{"formula": "Cu2SiSe3", "sg": "Cc", "case": "interstitial Si, in the growth that favours it most", "xc": "r2SCAN with HSE06 band edges", "remark": "further charges may be stable", "defect formation enthalpy with the Fermi energy at midgap [eV]": 3.11}
{"formula": "BaSi₇N₁₀", "sg": "Pc", "case": "N on the Si site (N_{Si}), site 2a at 0.42 0.03 0.34, in the growth that favours it most", "xc": "r2SCAN with HSE06 band edges", "remark": "further charges may be stable", "defect formation enthalpy with the Fermi energy at midgap [eV]": 7.14}
{"formula": "CuYSe₂", "sg": "C2/m", "case": "N dopant on a Se site (N_{Se}), site 4i at 0.38 0 0.71, in the growth that favours it most", "xc": "r2SCAN with HSE06 band edges", "defect formation enthalpy with the Fermi energy at midgap [eV]": 2.09}
{"formula": "PrNaTe₂", "sg": "Fd-3m", "case": "vanadium dopant on a Pr site, in the growth that favours it most", "xc": "r2SCAN+rVV10 with HSE06 band edges", "defect formation enthalpy with the Fermi energy at midgap [eV]": 0.82}